First-principles data

crystal, case, theory, remark, threshold recoil energy [eV], ratio of the threshold recoil energy to the frozen-atom removal energy
"surface of amorphous HfO2, initially bare, with 2.5 HF per nm² added", "recoil ejection of OH from the surface, OH launched as a whole along the outward normal, its O having 3 bonds to surface Hf and lying 1.76 Å below the outermost atom, 1.19 nm² surface cell, T = 0 K", r2SCAN molecular dynamics, not checked against measurements; a learned potential made the glass; the threshold for a recoil of one of its atoms alone could be quite different, 8.20, 1.30